First-principles data

formula  functional  remark  result
Zn(0001)/1L-PbI₂ contact  r2SCAN+rVV10 with HSE06 band edges  this method failed a lab check: a barrier's change between two contacts, against spectra  electron injection barrier -0.117 eV
Pnnm CrB4(001) on Pbca ZnAs(001)  r2SCAN+rVV10 with HSE06 band edges  this method failed a lab check: a barrier's change between two metals on one substrate  electron injection barrier 0.48 eV; hole injection barrier 0.43 eV
hexagonal V₂AlC(0001) on top of tetragonal BiOF(001)  r2SCAN+rVV10 with HSE06 band edges  this method failed a lab check: a barrier's change between two metals on one substrate  electron injection barrier 0.60 eV
Ag(001)/α-silicon nitride-structured Si₃N₄(101̄0) stack  r2SCAN+rVV10 with HSE06 band edges  -  electron injection barrier 3.79 eV
W on AlGaAs2(001)  r2SCAN with HSE06 band edges  this method failed a lab check: a barrier's change between two contacts on one III–V crystal; this method failed a lab check: a barrier's change between two nitrides or other such compounds on Si or Ge  electron injection barrier 0.84 eV; hole injection barrier 0.90 eV
VSe₂/1L-BiOBr contact  r2SCAN+rVV10 with HSE06 band edges  this method failed a lab check: a barrier's change between two contacts, against spectra  electron injection barrier 0.231 eV
monolayer BiOCl on Cu(111)  r2SCAN+rVV10 with HSE06 band edges  this method failed a lab check: a barrier's change between two contacts, against spectra  electron injection barrier -0.379 eV
Y₃Si₅–Cd₂SeTe(110) interface  r2SCAN with HSE06 band edges  this method failed a lab check: a barrier's change between two contacts on one III–V crystal; this method failed a lab check: a barrier's change between two nitrides or other such compounds on Si or Ge  electron injection barrier -0.37 eV; hole injection barrier 1.47 eV
TiSi–InGaP₂(001) interface  r2SCAN with HSE06 band edges  this method failed a lab check: a barrier's change between two contacts on one III–V crystal; this method failed a lab check: a barrier's change between two nitrides or other such compounds on Si or Ge  electron injection barrier 0.82 eV; hole injection barrier 0.91 eV
YAs–Cd₂SeTe(001) interface  r2SCAN with HSE06 band edges  this method failed a lab check: a barrier's change between two contacts on one III–V crystal; this method failed a lab check: a barrier's change between two nitrides or other such compounds on Si or Ge  electron injection barrier -0.20 eV; hole injection barrier 1.29 eV
Ag(111)/1L-BiOCl contact  r2SCAN+rVV10 with HSE06 band edges  this method failed a lab check: a barrier's change between two contacts, against spectra  electron injection barrier -0.381 eV
monolayer BiOBr on ZrN(100)  r2SCAN+rVV10 with HSE06 band edges  this method failed a lab check: a barrier's change between two contacts, against spectra  electron injection barrier -0.954 eV
IrSn₂–InGaAs₂(001) interface  r2SCAN with HSE06 band edges  this method failed its lab check  electron injection barrier 0.09 eV; hole injection barrier 0.43 eV
Ta₅Si₃–CdZnTe₂(001) interface  r2SCAN with HSE06 band edges  this method failed its lab check  electron injection barrier 1.07 eV; hole injection barrier 0.40 eV
amorphous Ti₀.₉Ta₀.₁O₂.₀₅ in contact with GaN  r2SCAN with hybrid band edges  a learned potential made the glass; this method failed a lab check: barrier for electrons  conduction band offset of Ti₀.₉Ta₀.₁O₂.₀₅ with respect to GaN 0.624 eV
I4/mmm NbPd3(112) on Pbcn BiVO4(010)  r2SCAN+rVV10 with HSE06 band edges  this method failed a lab check: a barrier's change between two metals on one substrate  electron injection barrier 0.54 eV